Gold substituting for tin (AuSn) in rutile SnO2 (P4_2/mnm) was studied in HSE (remark: further charges may be stable), where its ε(+/0) − Ev equals 1.82 eV, its donor ionization energy (+/0) equals 1.02 eV, its acceptor ionization energy (0/-) equals 2.49 eV and its Ec − ε(0/-) equals 0.35 eV. Interstitial Sc in Sc2CF2 (P-3m1) was studied in HSE, where its ε(3+/2+) − Ev equals 1.18 eV and its Ec − ε(3+/2+) equals 0.67 eV. Within r2SCAN with HSE06 band edges, Te on Bi's site in Hf3Ni4Bi4 (I-42m) (site 4c at 0 0.5 0) (remark: further charges may be stable) is found to have an ε(+/0) − Ev of 0.55 eV and a donor ionization energy (+/0) of 0.01 eV. Within r²SCAN, a hydrogen–fluorine defect pair (H_{i}–F_{O}) in monoclinic Ga2O3 is found to have an ε(2+/0) − Ev of 2.91 eV. A zinc-on-terbium antisite (ZnTb) in Cs1 Se3 Tb1 Zn1 (Cmcm) was studied in DD-RSH-CAM (remark: 4f levels left out), where its ε(+/-) − Ev equals 1.12 eV and its Ec − ε(+/-) equals 2.46 eV. Interstitial N in 4H-AlN (P63mc) was studied in HSE, where its ε(2+/+) − Ev equals 0.48 eV, its Ec − ε(2+/+) equals 4.82 eV, its ε(+/0) − Ev equals 2.17 eV, its donor ionization energy (+/0) equals 3.13 eV, its acceptor ionization energy (0/-) equals 2.68 eV and its Ec − ε(0/-) equals 2.63 eV. Within HSE, a titanium–silicon defect pair (TiHf–SiHf) in ferroelectric orthorhombic HfO2 is found to have an ε(+/0) − Ev of 0.86 eV, a donor ionization energy (+/0) of 5.22 eV, an acceptor ionization energy (0/-) of 3.90 eV, an Ec − ε(0/-) of 2.19 eV, an ε(-/2-) − Ev of 5.14 eV and an Ec − ε(-/2-) of 0.95 eV. Within HSE, antimony substituting for tin (SbSn) in 2H-SnS2 (P-3m1) is found to have an ε(+/0) − Ev of 1.50 eV, a donor ionization energy (+/0) of 0.82 eV, an acceptor ionization energy (0/-) of 1.84 eV and an Ec − ε(0/-) of 0.48 eV.